DFT results

zinc-blende ZnS in F-43m
functional: PBE+U
theoretical band gap: 2.62 eV
measured: band gap 3.8 eV (zincblende, direct)

TaWC in P3m1, trigonal, cell parameters taken from TaNbC
functional: PBE
density of states within about 0.2 eV of the Fermi level: 0.356 states/eV per atom
mean Fermi velocity: 6.513 10⁵ m/s

rock-salt RbBr, at p = 3 GPa
functional: PET-OMAD-S (machine-learned potential)
bulk modulus: 28 GPa
measured: RbBr (rocksalt, Fm-3m) at ambient pressure: bulk modulus 13 GPa (293 K)

Ba<sub>2</sub>NH in R-3m, rhombohedral, under biaxial strain of -0.5% in the (0001) plane
functional: PBEsol
shear modulus (Hill average): 21.49 GPa
Young's modulus (Hill average): 54.18 GPa
elastic constant C11: 76.47 GPa
elastic constant C12: 25.38 GPa
elastic constant C13: 20.57 GPa